- Y₂ScIn₃Se₆ (010) (C2/m), 6.0 Å thick film: HSE calculated band gap 0.92 eV
- Fe₃Al₂Si (P6₃/mmc), neutral vacant iron site (Vac_Fe), supercell of 36 atoms: HSE electronic DOS in a window of about ±0.4 eV centered on the Fermi energy 0.291 states/eV per atom, near-E_F spin polarization -21.74 %, M_tot per cell 35.68 μB, largest on-site spin moment 2.504 μB
- Ba2Ag4SnGe3 (P-4m2), neutral Ag vacancy (site 2 of 3), 40-atom cell, from the pure elements: GGA-PBEsol formation enthalpy 1.20 eV
- Zr6CuGa2 (P31m): DFT-LDA electronic DOS in a window of about ±0.4 eV centered on the Fermi energy 1.159 states/eV per atom
- AgInSn (F-43m), cadmium replacing indium (Cd_In), 1 of 8 replaced: GGA-PBEsol (remark: doubtful) electronic DOS in a window of about ±0.4 eV centered on the Fermi energy 0.380 states/eV per atom
- RhCo3N (Pm-3m), neutral N vacancy, 40-atom cell: r²SCAN electronic DOS in a window of about ±0.4 eV centered on the Fermi energy 0.829 states/eV per atom, near-E_F spin polarization -79.51 %, largest on-site spin moment 2.055 μB
- Sr₂Zn₃Ga₄Ge (P-4m2), neutral germanium-on-gallium antisite defect (Ge_Ga) (site 3 of 3), supercell of 30 atoms: GGA-PBEsol electronic DOS in a window of about ±0.4 eV centered on the Fermi energy 0.316 states/eV per atom
- Ga₂Al₂P₃As (11-20) (P3m1), 7.8 Å thick film: GGA-PBEsol surface energy 0.77 J/m^2